ZrP2Se6 in R3 / r2SCAN meta-GGA / net magnetic moment: 0.00 μB per atom
Ba3FeNb2O9 in P-3m1 / r2SCAN meta-GGA (remark: the magnetic order is undecided) / net magnetic moment: 0.27 μB per atom
La3Al2Ge2 in Immm / r2SCAN meta-GGA / net magnetic moment: 0.00 μB per atom
Co4ScGe6 in I-42m / r2SCAN meta-GGA / net magnetic moment: 0.00 μB per atom
GaBaGe in P63/mmc / r2SCAN meta-GGA / net magnetic moment: 0.00 μB per atom
Hf3Ca2O8 in C2/m / HSE06 hybrid DFT / net magnetic moment: 0.00 μB per atom
Pt2NiTa in Pmmn / r2SCAN meta-GGA / net magnetic moment: 0.00 μB per atom
CoMoB in Pnma / r2SCAN meta-GGA / net magnetic moment: 0.00 μB per atom
L10 MnPd in P4/mmm / r2SCAN+rVV10 / net magnetic moment: 0.00 μB per atom
alpha-Si3N4 in P31c / r2SCAN meta-GGA / net magnetic moment: 0.00 μB per atom
SnBa2S4 in P21/c / r2SCAN+rVV10 / net magnetic moment: 0.00 μB per atom
Fe3Sn7 in Im-3m / r2SCAN meta-GGA / net magnetic moment: 0.00 μB per atom
Co3Al3Si4 in Im-3m / r2SCAN meta-GGA / net magnetic moment: 0.00 μB per atom
Ce2AlVO6 in P21/c / r2SCAN+U (remark: the magnetic order is undecided) / net magnetic moment: 0.40 μB per atom
AlBe4Ni in F-43m / r2SCAN meta-GGA / net magnetic moment: 0.00 μB per atom
V4CaO6 in P21/m / r2SCAN+U / net magnetic moment: 0.00 μB per atom